{"formula": "orthorhombic Ag3CoF6", "sg": "Immm, orthorhombic", "xc": "r2SCAN+U", "first-order pressure coefficient of the electronic gap [meV/GPa]": -82.2, "calculated band gap volume deformation potential [eV]": 4.53, "calculated V(∂Eg^dir/∂V) [eV]": 3.01, "hydrostatic bulk modulus [GPa]": 55.1}
{"formula": "trigonal LaCrTeO6", "sg": "P-31c, trigonal", "xc": "r2SCAN+U", "first-order pressure coefficient of the electronic gap [meV/GPa]": 17.9, "calculated band gap volume deformation potential [eV]": -2.57, "calculated V(∂Eg^dir/∂V) [eV]": -2.70, "volume dependence of the magnetic moment, ∂ln m/∂ln V": 0.13, "hydrostatic bulk modulus [GPa]": 143}